First-principles data

r²SCAN molecular dynamics gives a primary knock-on silicon atom in silicon (Fd-3m) (primary knock-on atom with 4 bonds to silicon, 0 K simulation cell of 144 atoms, launched roughly 3° off [-1-1-1] and 69° from head-on toward a bonded neighbor, launch line passing 2.0 Å from the silicon atom 4.0 Å ahead) (remark: not checked against measurements; may be too low, as the damage wasn't relaxed) a displacement threshold Td for residual damage of any type of 10.4 eV and a minimum recoil energy to create a vacancy–interstitial pair of either the recoiling atom or another atom of 10.4 eV.
r²SCAN ΔSCF predicts that the O atom (of those within 4 Å) whose 1s level changes most at interstitial H (charge -1) in amorphous multicomponent oxide with In, Ga and Zn cations in a mole ratio of 2:1:3 (remark: not checked against measurements; a learned potential made the glass; without the cell's charged background, about 0.2 eV higher per unit of positive charge; some sites aren't minima in HSE06; some sites include a lasting rearrangement of the glass; most sites probably have a lower form) has an O 1s core-level shift (CLS) averaged over 8 sites and referenced to the mean O binding energy in the defect-free film of -0.19 eV, a XPS binding-energy shift of O 1s from the oxygen average in the defect-free film (lowest value among 8 sites) of -0.55 eV and a XPS binding-energy shift of O 1s from the oxygen average in the defect-free film (highest value among 8 sites) of 0.34 eV.
r²SCAN + Boltzmann transport with a constant mean free path gives CrB-type AlZr (Cmcm) (r2SCAN-optimized geometry with lattice parameters a < c < b) (remark: this method missed its lab check; so anisotropic that a polycrystal's value can lie far from the mean) a Hall carrier density at 295 K from the absolute value of the average Hall coefficient of 1.27 ×10²² cm⁻³ and a 295 K Hall mobility per nm of MFP of 3.77 cm²/(V s).
r²SCAN-D4//ωB97X-D3(BJ) gives the gas-phase DEA pathway of CoI(CO)2 with CoI(CO)⁻ as the ionic fragment and CO as the neutral fragment (remark: not checked against measurements) a 0 K thermochemical threshold energy of -0.75 eV.
ωB97X-D3(BJ) gives gaseous ZnH(OH)⁺ (doublet, cation of: hydrido(hydroxo)zinc) a harmonic wave number ν̃ of vibration 1 of 6 in order of increasing energy of 319 cm⁻¹, a harmonic wave number ν̃ of vibration 2 of 6 in order of increasing energy of 340 cm⁻¹, a harmonic wave number ν̃ of vibration 3 of 6 in order of increasing energy of 376 cm⁻¹, a harmonic wave number ν̃ of vibration 4 of 6 in order of increasing energy of 553 cm⁻¹, a harmonic wave number ν̃ of vibration 5 of 6 in order of increasing energy of 2072 cm⁻¹ and a harmonic wave number ν̃ of vibration 6 of 6 in order of increasing energy of 3618 cm⁻¹.
RPBE//PBE0-D3(BJ) predicts that the gas-phase reaction WH2Cp2 → WCp2 + H2 (remark: not checked against measurements) has an enthalpy of reaction at 298 K of 148.6 kJ/mol.
a collision-limit estimate on ωB97M-V//PBE0-D3(BJ) predicts that the gas-phase reaction Ga(iPr)3 → Ga(iPr)2 + iPr (remark: not checked against measurements) has a log₁₀ of the upper-bound high-pressure-limit rate coefficient in s⁻¹ at 200 °C of -9.2, a log₁₀ of the upper-bound high-pressure-limit rate coefficient in s⁻¹ at 300 °C of -4.0 and a log₁₀ of the upper-bound high-pressure-limit rate coefficient in s⁻¹ at 400 °C of -0.3.
transition-state theory on r²SCAN+rVV10 predicts that H2 adsorbed on TiN(111) slab with NH groups filling all the positions that would continue the N sublattice (simulation cell cross-section 0.93 nm²) (remark: not checked against measurements) has a 350 °C rate constant for desorption as the intact molecule, as log10(k/s⁻¹) of 13.0 and a 450 °C rate constant for desorption as the intact molecule, as log10(k/s⁻¹) of 12.9.
HSE06 + Boltzmann transport with a constant mean free path gives B2 CuSc (r2SCAN-relaxed structure) (remark: not checked against measurements) a [ρ(B) − ρ(0)]/ρ(0) (orbital, B ⊥ J, mean of three axes, Bλ = 100 T nm) of 0.93 %, a [ρ(B) − ρ(0)]/ρ(0) (orbital, B ⊥ J, mean of three axes, Bλ = 1000 T nm) of 20 %, an orbital contribution to the longitudinal magnetoresistance at Bλ = 100 T nm, averaged over x, y and z of 0.36 % and an orbital contribution to the longitudinal magnetoresistance at Bλ = 1000 T nm, averaged over x, y and z of 6.9 %.
r²SCAN gives Ge-alloyed polar Pca2₁ ZrO2 with Ge on 6.25% of cation sites (uniform switching through the tetragonal structure, (111) film, ε_biax = 0%, one quasirandom Zr30Ge2O64 cell) (remark: the same calculation in r2SCAN+rVV10 missed its lab check; real films switch at far lower fields) an Ec (intrinsic, max. path slope, forward) of 8.3 MV/cm and an intrinsic switching field from the maximum slope of the energy path, backward of 6.4 MV/cm.
RPBE ΔSCF on r²SCAN+rVV10 geometries predicts that a surface Cu atom (bonded to H and 9 Cu; level with the adsorbate-free surface's top heavy atom; one of 2 alike) beside reacted AlH3(NMe3) (split into C3H11AlN (on Cu) and H (on Cu)) on clean Cu(111) surface (1.14 nm⁻² coverage) (remark: its lab check passed, but had no case like this; other products may be lower) has a Cu 2p3/2 binding energy (referenced to the Fermi level, calibrated to one measured line) of 932.73 eV and a Cu 2p3/2 relative binding energy (substrate line set to zero) of -0.08 eV.
ωB97M-V//ωB97X-D3(BJ) predicts that the gas-phase dissociative ionization e⁻ + MoO2(Me-amd)2 → MoO2(Me-amd) + Me-amd⁺ (rearranged) + 2 e⁻ (Me-amd: N,N'-dimethylacetamidinato) (remark: not checked against measurements) has a 0 K thermochemical threshold energy of 10.93 eV.